Simulation summary

| Compound | Symmetry | Case | Method | Remark | Principal ²⁷Al hyperfine coupling of smallest magnitude [MHz] | Intermediate-magnitude principal value of the ²⁷Al hyperfine tensor [MHz] | Largest-magnitude principal component of A(²⁷Al) [MHz] |
|---|---|---|---|---|---|---|---|
| α-Al2O3 | R-3c, no. 167 | interstitial Al, charge 0, spin 1/2, about C3 symmetry, nucleus: Al with 3 O at 1.81 Å, part of the defect and with the most spin | HSE06 | the state is in doubt; the isotropic part lacks core polarization | 678 | 678 | 787 |
| wurtzite AlN | P63mc | C on N's site next to a vacancy of N, charge -1, spin 1/2, about Cs symmetry, nucleus: Al with 3 N at 1.90 to 1.95 Å, with the most spin, mean of 2 alike | HSE06 | the isotropic part lacks core polarization | 148 | 150 | 195 |
| α-quartz SiO2 | P3_221, no. 154 | Al-As pair (Al(Si)–As(Si)), charge +1, spin 1/2, about C1 symmetry, nucleus: Al with 4 O at 1.68 to 1.81 Å, part of the defect, 1.81 Å from the atom with the most spin | HSE06 | HSE06, which gave the structure, may spread the hole too far; the isotropic part lacks core polarization | -24.7 | -26.8 | -27.5 |
| wurtzite GaN | - | Al-N pair (Al(Ga)–N(i)), charge +2, spin 1/2, about C1 symmetry, nucleus: Al with 4 N at 1.84 to 1.91 Å, part of the defect, 1.91 Å from the atom with the most spin | HSE06 | the isotropic part lacks core polarization | 2.86 | 3.17 | 12.5 |